PBE predicts that Ni2CuSn in P4/mmm (P4/mmm order with 67% unlike pairs) has a near-Fermi-level density of states (DOS, window half-width ≈ 0.4 eV) of 0.559 states/eV per atom and a configurational energy (Fm3̄m ordering taken as zero) of 62.96 meV atom⁻¹. LDA predicts that GeSi3O8 in C2/m has a m_h* (harmonic average over directions) of 1.242 m_0. PBE predicts that Ga₅P₄As in R3m, no. 160 (remark: without LO-TO splitting) has a highest phonon wavenumber at q = 0 (without LO–TO splitting) of 368 cm^-1. SevenNet-0 (machine-learned potential) gives SrSnTi₂O₆ in Fm3̄m, no. 225 a formation energy per atom of -2.7 eV atom⁻¹.